{"compound": "CHF3 adsorbed on bare bixbyite-structured In2O3(111)", "system": "coverage 0.56 per nm², intact", "method": "r2SCAN+rVV10", "shortest bond from adsorbate F to surface In [Å]": 2.65, "largest change in C-F bond length on adsorption [Å]": 0.029, "largest change in C-H bond length on adsorption [Å]": 0.002}
{"compound": "F2 on clean InP(110)", "system": "coverage 0.68 per nm², reacted: split into F (on P) and F (on In), 1 F-F bond opened", "method": "r2SCAN+rVV10", "shortest bond from adsorbate F to surface In [Å]": 1.98, "shortest bond from adsorbate F to surface P [Å]": 1.62}